H interstitial near the o-HfO2(100)/a-SiO2 interface, amorphous SiO2 layer, 2.8 Å away from interface 2, bonded to 1 oxygen when the charge is +1, and to 1 hafnium and 1 silicon when it is -1 by HISS (remark: one site in one model; a metastable level in HSE06; its depth differs with its charge; the same calculation in HSE06 missed its lab check) => (0/-1) charge transition level above the VBM of orthorhombic HfO2 3.06 eV